## tetragonal Ba2ZrTiN4 (No. 99)
hybrid DFT (HSE06) results
remark: doubtful
effective mass of electrons: 0.34 m0

## rhombohedral Sc4Ag4Te7Se (No. 160)
DFT-PBEsol results
effective mass of electrons: 0.50 m0

## tetragonal Ca3In2O6 (No. 139)
r2SCAN+rVV10 results
effective mass of electrons: 0.33 m0

## tetragonal YScAl2N4 (No. 119)
DFT (r2SCAN) results
remark: doubtful
effective mass of electrons: 0.43 m0

## trigonal Hf4SnS9Se (No. 156)
vdW-DF results
effective mass of electrons: 0.57 m0

## rhombohedral BaBi2Ga2O7 (No. 155)
DFT (r2SCAN) results
effective mass of electrons: 0.91 m0

## rhombohedral CaAlBSnO6 (No. 146)
DFT (r2SCAN) results
effective mass of electrons: 0.52 m0

## triclinic C5H5NTe3 (No. 2)
rVV10 results
remark: doubtful: the gap is so narrow that the bands may be inverted
effective mass of electrons: 1.10 m0

## monoclinic niobium pentoxide (No. 12), shear strain of +2.25% between the [100] and [010] directions
DFT-PBEsol results
effective mass of electrons: 0.71 m0
measured: unstrained Nb2O5 (phase not stated): electron mass 3 m_e (density-of-states)

## rhombohedral CaZnAsI (No. 166), shear strain of +3.6% between the [1-100] and [0001] directions
r2SCAN+D3(BJ) results
effective mass of electrons: 0.15 m0

## orthorhombic La2MoO6 (No. 68)
DFT-PBEsol results
remark: doubtful
effective mass of electrons: 2.51 m0

## monoclinic SrCF (No. 12)
GLLB-SC results
effective mass of electrons: 1.01 m0

## C4H20B4F2N2O6 (P-1), at 3 GPa
rev-vdW-DF2 results
effective mass of electrons: 2.69 m0

## tetragonal Cu2HgSiS4 (No. 121)
hybrid DFT (HSE06) results
effective mass of electrons: 0.21 m0

## monoclinic CsRbK4I6 (No. 12)
BEEF-vdW results
effective mass of electrons: 0.35 m0

## rhombohedral Al7PAs2Sb4 (No. 160), at p = 2 GPa
mTASK results
effective mass of electrons: 0.34 m0

## monoclinic InGaAl8As4P6 (No. 6), (001) biaxial strain, ε = -1.5%
TASK results
remark: doubtful
effective mass of electrons: 0.33 m0

## C2H12Ga2N2 (P21/c), +0.75% shear strain between [001] and [010]
rMS-RPBEl results
effective mass of electrons: 1.08 m0

## monoclinic sulfur (No. 14), -2.4% uniaxial deformation along [001]
r2SCAN+D3(BJ) results
effective mass of electrons: 0.80 m0

## trigonal Ga5Al3Te3Se5 (No. 156), at p = 1 GPa
GLLB-SC results
effective mass of electrons: 0.48 m0

## C20H18 (C2), +3.6% biaxial strain in the (001) plane, other dimensions held
rVV10 results
remark: doubtful
effective mass of electrons: 4.18 m0

## orthorhombic BaSrPb4O6 (No. 38)
DFT-PBEsol results
effective mass of electrons: 0.35 m0

## hexagonal YBiIn2O6 (No. 187)
DFT-PBEsol results
effective mass of electrons: 0.47 m0

## delafossite CuScO2 (R-3m)
PBEsol+U results
remark: doubtful
effective mass of electrons: 0.76 m0

## monoclinic Y2CuAgSe4 (No. 6), (001) biaxial strain, ε = +2.4%
DFT (r2SCAN) results
effective mass of electrons: 0.69 m0

## orthorhombic Cs2ZnSi (No. 63)
DFT-PBEsol results
remark: doubtful
effective mass of electrons: 0.40 m0

## monoclinic Sr6TeS4Se (No. 12), at p = 1 GPa
SCAN results
remark: doubtful
effective mass of electrons: 0.40 m0

## tetragonal calcium stannate (No. 127)
DFT (r2SCAN) results
effective mass of electrons: 0.30 m0

## tetragonal lead titanate (No. 99), shear strain of +2.25% between the [110] and [001] directions
DFT-PBEsol results
remark: doubtful: it relaxed to a cell whose proportions differ from the given one's by over 8%
effective mass of electrons: 0.80 m0

## triclinic C10H11NTe (No. 2), at p = 2 GPa
DFT (LDA) results
effective mass of electrons: 1.67 m0

## 1T-HfS2 (P-3m1), -1% uniaxial strain along [0001]
HSE12 results
effective mass of electrons: 0.59 m0

## monoclinic BaGe3Te4 (No. 6)
DFT (r2SCAN) results
effective mass of electrons: 0.30 m0